DFT results

We ran r2SCAN on orthorhombic Al3La4Si (No. 25) and found that its resistivity times mean free path along worst axis is 204 ×10⁻¹⁶ Ω m².